At the PET-OMat-S (machine-learned potential) level, Ge1 Ni2 Si1 in P21 shows an atomic volume of 12 Å^3/atom.